Calculated properties

Task: estimate the r²SCAN result for Pb3O4 (C2/m).
Answer: r2SCAN electronic dielectric constant 5.91